Formula & Theory & Remark & Adsorption energy referenced to the isolated gas-phase atom (negative if bound) [eV] \\
\hline
single Ru adatom on the Ru_0.75Ni_0.25 surface alloy on Ru(0001) (alloyed in the top layer only) & DFT-PBEsol & the same calculation in r2SCAN+rVV10 missed its lab check on metal adatoms; the added element's arrangement is assumed & -6.424 \\
lone Cu adatom on Cu(111) capped with one pseudomorphic Ni monolayer & r2SCAN+rVV10 & this method missed its lab check on metal adatoms; the added element's arrangement is assumed & -3.316 \\
single Ru adatom on W(110) with Zn in a quarter of its top layer & DFT-PBEsol & the same calculation in r2SCAN+rVV10 missed its lab check on metal adatoms; the added element's arrangement is assumed & -7.454 \\
isolated Ti_ad on pseudomorphic Ti_2ML/Ta(110) & DFT-PBEsol & the same calculation in r2SCAN+rVV10 missed its lab check on metal adatoms; the added element's arrangement is assumed & -4.691 \\
a single Co adatom on bare β-Mo2N(001) & r2SCAN+rVV10 & this method missed its lab check on metal adatoms; the slab's magnetism may be an artefact & -3.762 \\
single Mo adatom on Mo(110) at −1.5% biaxial strain & DFT-PBEsol & the same calculation in r2SCAN+rVV10 missed its lab check on metal adatoms & -5.850 \\
single Ir adatom on the Ir_0.75Mn_0.25 surface alloy on Ir(111) (alloyed in the top layer only) & DFT-PBEsol & the same calculation in r2SCAN+rVV10 missed its lab check on metal adatoms; the added element's arrangement is assumed & -6.503 \\
single Cl atom adsorbed on Ti(0001) & RPBE & not checked against measurements & -4.620 \\